First-principles data

## α-quartz GeO2 (P3121), interstitial H, charge +1, atom: Ge with 4 O at 1.72 to 1.90 Å, 2.4 Å from the defect
r²SCAN results
Bader charge of Ge (ground state): 2.50 e
change in the Bader charge of Ge (from the perfect crystal): -0.02 e

## diamond-cubic Ge (Fd-3m), As on Ge's site next to interstitial F, at the measured lattice, charge 0, atom: Ge with 1 F at 2.02 Å, 3 Ge at 2.45 Å and 1 As at 2.67 Å, 2.0 Å from the defect
r²SCAN results
Bader charge of Ge (ground state): 0.41 e
change in the Bader charge of Ge (from the perfect crystal): 0.41 e

## chlorine-passivated Si0.5Ge0.5(100)-2×1 surface (one Cl on each dimer atom), surface Ge atom (bonded to Cl and 3 Si; 2.1 Å below the surface's top heavy atom)
r²SCAN on r²SCAN+rVV10 geometries results
remark: one random arrangement of the alloy
Bader charge of Ge (ground state): 0.24 e
Bader charge of Ge (with the core hole, counting its charge): -0.31 e

## alpha-Al2O3 (R-3c), Ge on Al's site next to interstitial H, charge -2, atom: Ge with 1 H at 1.54 Å and 6 O at 2.04 to 2.56 Å, part of the defect
r²SCAN results
Bader charge of Ge (ground state): 1.21 e

## (101)-oriented α-cristobalite SiO2 with a single-silanol surface concentration of 4.9 × 10¹⁴ cm⁻², Ge atom (in C6H20GeHfN3O3; bonded to 3 O, and to O of the surface) of the adsorbed product of the step Ge-O-H* + Hf(NMe2)4 → Ge-O-Hf(NMe2)3* + HNMe2 (earlier: GeCl4 binds at O-H and loses Cl as HCl, then H2O replaces the grafted group's Cl with OH, releasing HCl (three times)), at a coverage of 0.61/nm²
r²SCAN on r²SCAN+rVV10 geometries results
remark: the product may have lower forms
Bader charge of Ge (ground state): 2.47 e
Bader charge of Ge (with the core hole, counting its charge): 2.78 e
adsorbate's gain of Bader electrons with the core hole (which overstates the charge transfer): 0.21